[MS-PBEl] C12H24P2Te2 (P-1) (remark: doubtful: it includes the strain energy of another functional's geometry): enthalpy of formation = -0.07 eV/atom
[PBEsol] Ac2HfN2S2 (I4/mmm): enthalpy of formation = -2.01 eV/atom
[r²SCAN] ordered In0.375Ga0.625As (#160), R3m chemical order, 38% hetero-pairs: enthalpy of formation = -0.40 eV/atom
[PET-OMat-S+D3(BJ) (machine-learned potential)] C14H4Se12 (#4): enthalpy of formation = 0.49 eV/atom